Simulation summary

Within HSE06, the BaS3(001) surface [No. 18] (terminated by S over S and BaS, from the bulk band edges) is found to have an electron affinity of 4.20 eV.
Within HSE06, the (100) surface of Ba2Cd(HPO4)2(H2PO4)2 [P21/c] (ending in HO (out of HO2) over H, half a plane of O, half a plane of O, P, O (out of HO2) and H, from the bulk band edges) is found to have an electron affinity of 2.06 eV.
the YAlCO(10-10) surface [No. 186] (terminated by half a layer of Al2O2 over YC, from the bulk band edges) was studied in HSE06, where its electron affinity equals 1.80 eV.
Within r2SCAN+rVV10, the InGa3As4(210) surface [No. 215] (terminated by In (out of InGa) over As, half a layer of Ga and As, from the bulk band edges) is found to have an electron affinity of 3.98 eV.
The (001) surface of Ga2Se5 [C2/m] (ending in half a plane of Se over Se and GaSe, from the bulk band edges) was studied in r2SCAN+rVV10, where its electron affinity equals 4.25 eV.
the Ba2GeAs2(001) surface [No. 14] (terminated by Ge over Ba, from the bulk band edges) was studied in r2SCAN+rVV10, where its electron affinity equals 2.56 eV.
the Hf2Ru3Sb2(01-12) surface [No. 160] (terminated by 2 Sb over 2 Ru, from the bulk band edges) was studied in r2SCAN, where its electron affinity equals 3.82 eV.
Within r2SCAN, a (310) slab of Ga-1212 (Sr2PrCu2GaO7) (terminated by Cu over Ga, from the bulk band edges) (remark: 4f levels left out) is found to have an electron affinity of 3.70 eV.
Within HSE06, the Ca2RhNbO6(010) surface [No. 14] (terminated by 2 O over Ca, from the bulk band edges) is found to have an electron affinity of 3.58 eV.
The (10-14) surface of Na4CdP2 [R-3m] (ending in Na (out of NaP) over P (out of NaP) and Na, from the bulk band edges) was studied in r2SCAN+rVV10, where its electron affinity equals 2.06 eV.
the K3DyAs2S8(11-1) surface [No. 15] (terminated by half a layer of K over K and S, from the bulk band edges) was studied in r2SCAN+rVV10 (remark: 4f levels left out), where its electron affinity equals 2.46 eV.
Within HSE06, the (10-1) surface of Na2CaP2S6·8H2O [C2/c] (ending in 4 H over S, from the bulk band edges) is found to have an electron affinity of 1.66 eV.
Within r2SCAN+U, the Ba2La2NiTe2O12(01-12) surface [No. 148] (terminated by LaO over O, from the bulk band edges) is found to have an electron affinity of 1.94 eV.
The (001) surface of BaLaAgSe3 [Cmcm] (ending in half a plane of BaAgSe over Se, from the bulk band edges) was studied in r2SCAN+rVV10, where its electron affinity equals 3.09 eV.
Within r2SCAN, the SrSeO3(011) surface [No. 62] (terminated by O over Sr, from the bulk band edges) is found to have an electron affinity of 1.84 eV.
Within r2SCAN, the (11-20) surface of beta-Ge3N4 [P63/m] (ending in half a plane of N over Ge, from the bulk band edges) is found to have an electron affinity of 3.72 eV.
A (101) slab of reidite (ZrSiO4) [No. 88] (terminated by O over Si, O, O and ZrO, from the bulk band edges) was studied in r2SCAN, where its electron affinity equals 3.60 eV.
Within r2SCAN+rVV10, the SnF4(001) surface [No. 139] (terminated by half a layer of F over SnF2, from the bulk band edges) is found to have an electron affinity of 7.16 eV.
Within HSE06, the (31-1) surface of Ca2Ti3O8 [C2/m] (ending in 2 O over Ti, from the bulk band edges) is found to have an electron affinity of 3.14 eV.
Within r2SCAN, the 6H-ZnSe(11-20) surface [No. 186] (terminated by ZnSe over ZnSe, from the bulk band edges) is found to have an electron affinity of 4.05 eV. As measured, ZnSe (F-43m) has an electron affinity of 4.09 eV (approximate value).
the Gd3RuO7(101) surface [No. 63] (terminated by half a layer of O over O and O, from the bulk band edges) was studied in HSE06, where its electron affinity equals 4.64 eV.
The (100) surface of cubic SrZrO3 [Pm-3m] (ending in SrO over ZrO2, from the bulk band edges) was studied in r2SCAN, where its electron affinity equals 0.88 eV.
the sulvanite Cu3NbS4(110) surface (terminated by half a layer of Cu2S2 over CuNbS2, from the bulk band edges) was studied in r2SCAN, where its electron affinity equals 3.20 eV.
Within HSE06, the Ba5Sb4(001) surface [No. 64] (terminated by 2 Ba over Sb, from the bulk band edges) is found to have an electron affinity of 1.67 eV.
Within r2SCAN+rVV10, the Cd5Te4S(11-20) surface [No. 160] (terminated by Cd5Te4S over Cd5Te4S, from the bulk band edges) is found to have an electron affinity of 4.74 eV.
A (010) slab of CaGaO(BO3) [No. 37] (terminated by O over Ca, from the bulk band edges) was studied in r2SCAN, where its electron affinity equals 1.80 eV.
Within r2SCAN+U, the orthorhombic YFeO3(100) surface (terminated by 2 O over Y, from the bulk band edges) is found to have an electron affinity of 3.56 eV.
Within r2SCAN+U, the (11-21) surface of CaMnTeO6 [P312] (ending in half a plane of O over half a plane of CaO2, half a plane of O and MnTe, from the bulk band edges) is found to have an electron affinity of 4.88 eV.
the LiZr2(AsO4)3(01-12) surface [No. 167] (terminated by half a layer of Li over O, from the bulk band edges) was studied in r2SCAN, where its electron affinity equals 3.78 eV.
Within r2SCAN, the (01-12) surface of Ca4RuO6 [R-3c] (ending in half a plane of Ca over O, from the bulk band edges) (remark: The ionisation energy lies outside the usual range, so it may be wrong) is found to have an electron affinity of 0.85 eV.
the Rb2Li2GeO4(001) surface [No. 2] (terminated by Rb over O, from the bulk band edges) was studied in HSE06, where its electron affinity equals -0.84 eV.
Within HSE06, the GeVO4(310) surface [No. 109] (terminated by 2 O over GeV, from the bulk band edges) is found to have an electron affinity of 5.25 eV.